{"formula": "α-cristobalite SiO2(101) with 4.9 single silanols per nm²", "case": "C atom (in C8H23OSb2Si2; bonded to 2 H, O and C) of the adsorbed product of the step O-Sb(OEt)2* + Sb(SiMe3)3 → O-Sb(OEt)(Sb(SiMe3)2)* + SiMe3(OEt) (earlier: Sb(OEt)3 binds at O-H and loses OEt as EtOH), coverage 0.61 per nm²", "xc": "r2SCAN ΔSCF on r2SCAN+rVV10 geometries", "remark": "not checked against measurements; the product may have lower forms", "initial-state part of the C 1s shift (relative to C bonded to 2 H, O and C in gaseous Sb(OEt)3) [eV]": 0.78}
{"formula": "HfZrO4", "sg": "Pc", "case": "Ta on Hf's site next to interstitial H, polar orthorhombic phase, Hf and Zr in alternate (001) planes, charge -2, atom: O with 2 Zr at 2.16 to 2.29 Å, 1 Hf at 2.23 Å and 1 Ta at 2.27 Å, 2.3 Å from the defect", "xc": "HSE06 ΔSCF on r2SCAN geometries", "remark": "such values missed their lab check", "ΔEB(O 1s) relative to the same site in the perfect lattice [eV]": -0.63, "O 1s XPS chemical shift vs. the mean of all oxygen sites in the defect-free crystal [eV]": -0.40}
{"formula": "dicobalt hexacarbonyl tert-butylacetylene adsorbed on bare TiN(111), ending in Ti", "case": "molecular adsorption, coverage 0.68 nm⁻²", "xc": "vdW-DF2", "remark": "partly dissociated, with a bond stretched by over 18%; at best metastable, as a reacted form is lower in r2SCAN+rVV10", "length of the shortest adsorbate-to-surface Co-Ti bond [Å]": 2.63}
{"formula": "the aqueous cleavage of the Si-O bond of Si(OH)3-OPO(OH)2 (a cluster model of phosphosilicate glass) by HF2⁻ with NH4⁺", "case": "3 further explicit waters, etchant at 1 mol/L, its parts already together, associative path", "xc": "ωB97M-V/SMD//B3LYP-D4", "remark": "this method missed its lab check", "gas-phase electronic contribution to the activation free energy at 25 °C [kJ/mol]": -6.0, "continuum solvation contribution to the Gibbs energy of activation at 25 °C [kJ/mol]": 33.9, "zero-point energy contribution to the Gibbs free energy of activation at 25 °C [kJ/mol]": 2.4, "thermal enthalpy contribution to ΔG‡ at 25 °C [kJ/mol]": -3.0, "entropic barrier −TΔS‡ at 25 °C [kJ/mol]": 6.2}
{"formula": "free-standing 2H-WS2 monolayer with an Nb interstitial inside the layer", "xc": "rev-vdW-DF2", "remark": "the same atoms are lower as another defect; not checked against measurements", "formation energy of the neutral defect relative to bulk bcc Nb [eV]": 5.04}
{"formula": "diffusion of the interstitial N along the (211) twin boundary in C11b MoSi2", "xc": "RPBE", "remark": "not checked against measurements", "defect formation energy at the boundary minus that of the same defect in bulk MoSi2 [eV]": -1.96}
{"formula": "cubic BAs", "sg": "F-43m", "case": "interstitial W, neutral", "xc": "r2SCAN + T-matrix and Boltzmann transport", "remark": "this method missed its lab check; rough, as a distortion around the defect is nearly unstable", "κph (T = 300 K, n_def = 1 × 10¹⁷ cm⁻³) [W/(m K)]": 1380, "lattice thermal conductivity κL (300 K, 1e18 defects/cm³) [W/(m K)]": 948, "lattice thermal conductivity (LTC) with 1 × 10^19 defects/cm^3 at T = 300 K [W/(m K)]": 290, "phonon thermal conductivity at 300 K and a defect density of 1 × 10²⁰ cm⁻³ [W/(m K)]": 72.4}
{"formula": "the reaction (CH3)2NNH2* → CH3N(CH2)NH2* + H* on Mo(110) precovered with 10.7 NH per nm²", "case": "1.12 nm² cell", "xc": "optB88-vdW//rev-vdW-DF2", "remark": "the same calculation in rev-vdW-DF2 missed its lab check on clean surfaces' barriers", "Ea from the adsorbed reactant [eV]": 1.10, "transition-state energy referenced to the vapor-phase reactant [eV]": 0.37}